Q: What does r²SCAN ΔSCF on r²SCAN+rVV10 geometries give for a surface F atom (bonded to Hf, and to Zr of the adsorbate; level with the adsorbate-free surface's top heavy atom) beside intact adsorbed ZrCp(NMe2)3 on fluorinated (1̄11) surface of monoclinic HfO₂ with 18.3 F atoms per nm² (adsorption density 0.76 nm⁻²) (remark: its lab check passed, but had no case like this; the surface is metastable, as it has a lower form; partly dissociated, with a bond stretched by over 18%; a bond of the surface opens)?
A: The F 1s core-level binding energy (CLBE, from the surface's pre-adsorption vacuum level, aligned to one measured peak) is 692.14 eV.